DFT results

rev-vdW-DF2 gives Cl at a subsurface interstitial site of the Al/Rh-terminated RhAl(110) surface (Cl areal density 1.3 nm⁻², energetically preferred site between 2.15 and 4.3 Å deep) a vibrational wavenumber of Cl in the frozen host (lowest of its three modes) of 241 cm^-1, a wavenumber ν̃ of the second highest of three localised chlorine vibrations in a static lattice of 347 cm^-1 and a highest of the three vibrational frequencies of Cl (host atoms fixed) of 363 cm^-1.